Computed values

zinc-blende GaAs in F-43m, interstitial H, charge -1 / r²SCAN / distance from H to As (the 4th to 6th nearest As): 2.90 Å / stretching force constant between H and As (the 4th to 6th nearest As): 0.6 eV/Å²